Computed values

hybrid DFT (HSE06) gives Fe replacing Ti in anatase TiO2 [I41/amd, no. 141] (charge -1, spin 5/2, about D2d symmetry, nucleus: O with 2 Ti at 1.90 to 1.91 Å and 1 Fe at 2.04 Å, 2.04 Å from the atom with the most spin, mean of 2 alike) a p-orbital spin population in the atom's PAW sphere of 0.088 electrons.